ZnInGaO4 [R3m], Sb on Zn's site, ordered model, charge +2, 1 unpaired electron by r2SCAN meta-GGA => on-site force constant of Sb along the softest direction 23.2 eV/Å², on-site IFC of Sb (intermediate axis) 25.9 eV/Å², Sb self-force constant along the stiffest principal axis 25.9 eV/Å²